Simulation summary

* intermetallic Th3Zn2Sn4 in I-42d, no. 122: r2SCAN formation energy -0.51 eV per atom
* zircon-type NdCrO4: r2SCAN+U (remark: 4f moments left out) net magnetic moment 0.00 μB per atom